Calculations on C10H4BrFO3 [P212121] with r2SCAN+rVV10 yield a formation energy of -0.29 eV atom⁻¹. With r2SCAN, we obtain for BaIn2Ge [Cmcm] a formation energy of -0.47 eV atom⁻¹. With r2SCAN, we obtain for NbCo8 [I4/mmm] a formation energy of 0.06 eV atom⁻¹. With r2SCAN, we obtain for Li6OF4 [Cmcm] a formation energy of -2.79 eV atom⁻¹. Calculations on Al$_{12}$SrO$_{19}$ [P6$_{3}$mc] with r2SCAN yield a formation energy of -3.32 eV atom⁻¹. With r2SCAN, we obtain for PdCo$_{2}$K$_{2}$Se$_{4}$ [Fmmm] a formation energy of -0.69 eV atom⁻¹. With r2SCAN, we obtain for ZnRuNi$_{2}$C [P4/mmm] a formation energy of -0.04 eV atom⁻¹. Calculations on LaTlO [P4/nmm] with r2SCAN yield a formation energy of -2.26 eV atom⁻¹. Calculations on In$_{3}$Zr$_{2}$Hf [Cmmm] with r2SCAN yield a formation energy of -0.38 eV atom⁻¹. Calculations on Al$_{3}$Cu$_{2}$PdZrSc$_{2}$ [Amm2] with r2SCAN yield a formation energy of -0.60 eV atom⁻¹. Calculations on PuTlRbCl$_{6}$ [P$\bar{3}$1c] with r2SCAN+rVV10 yield a formation energy of -1.98 eV atom⁻¹. Calculations on CmH2Br [R-3m] with r2SCAN+rVV10 yield a formation energy of -1.16 eV atom⁻¹.